Calculated properties

Formula & Case & Method & Remark & Reaction enthalpy at 298 K [eV] \\
\hline
MoCl5(g) + (11/3) SiH3CH3(g) ⟶ MoSi2(s) + (5/3) SiCl3CH3(g) + (9/2) H2(g) + 2 CH4(g) & - & ωB97M-V with measured sublimation enthalpies and rev-vdW-DF2's formation energy of the solid & this method missed its lab check & -7.66 \\
reaction Rh(hfac)(CO)2(g) + 3/8 Al(CH3)3(g) → Rh(s) + 3/8 Al(hfac)(CH3)2(g) + 1/2 Hhfac(g) + 3/8 CH2CF2(g) + 9/4 CO(g) & Hhfac: hexafluoroacetylacetone (enol), hfac: hexafluoroacetylacetonate & ωB97M-V with measured sublimation enthalpies & this method missed its lab check & -0.17 \\
reaction 1/2 [ScCl3]2(g) + 5/2 SiH3CH3(g) → ScSi(s) + 3/2 SiCl2(g) + 5/2 H2(g) + 5/2 CH4(g) & - & ωB97M(2) with measured sublimation enthalpies and rev-vdW-DF2's formation energy of the solid & the same calculation in ωB97M-V missed its lab check & 2.74 \\
reaction Ru(EtCp)(dmpd)(g) + 29/2 O2(g) → Ru(s) + 14 CO2(g) + 9 H2(g) + H2O(g) & dmpd: 2,4-dimethylpentadienyl & ωB97M(2) with measured sublimation enthalpies & the same calculation in ωB97M-V missed its lab check & -59.40 \\
reaction Pt(MeCp)(CH3)3(g) + 41/4 O2(g) → Pt(s) + 9 CO2(g) + 11/2 H2(g) + 5/2 H2O(g) & - & ωB97M-V with measured sublimation enthalpies & this method missed its lab check & -44.12 \\
reaction Mo(CH2CHCH2)Cp(CO)2(g) + 1/5 NH3(g) → Mo(s) + 13/5 CH2CCH2(g) + 1/5 HCN(g) + 2 CO(g) & - & CCSD(T) with measured sublimation enthalpies & - & 4.59 \\
reaction Ir(acac)3(g) + 9/2 O2(g) → Ir(s) + 15 CO(g) + 21/2 H2(g) & acac: acetylacetonate & ωB97M-V with measured sublimation enthalpies & this method missed its lab check & -5.14 \\
reaction Cu(hfac)(vtms)(g) + Al(CH3)3(g) → Cu(s) + Al(hfac)(CH3)2(g) + vtms(g) + CH3(g) & hfac: hexafluoroacetylacetonate, vtms: vinyltrimethylsilane, SiC5H12 & ωB97M(2) with measured sublimation enthalpies & the same calculation in ωB97M-V missed its lab check & 0.08 \\
reaction Ni(dmap)2(g) + 3/2 [Al(CH3)2Cl]2(g) → NiAl(s) + 1/2 Al(dmap)(CH3)2(g) + 3/2 Al(dmap)Cl2(g) + 5 CH3(g) & dmap: 1-dimethylamino-2-propoxide & ωB97M-V with measured sublimation enthalpies and rev-vdW-DF2's formation energy of the solid & this method missed its lab check & 4.99 \\
5 MoOCl4 + 3 SiCl4 + 21 H2 → Mo5Si3 + 32 HCl + 5 H2O (Mo5Si3 solid, all other species gaseous) & - & ωB97M-V with measured sublimation enthalpies and rev-vdW-DF2's formation energy of the solid & this method missed its lab check & -0.29 \\
deposition of solid W from gaseous WCl6 and SiH(CH3)3 by WCl6 + 6 SiH(CH3)3 → W + 6 SiCl(CH3)3 + 3 H2, with all other species gaseous & - & ωB97M(2) with measured sublimation enthalpies & the same calculation in ωB97M-V missed its lab check & -5.97 \\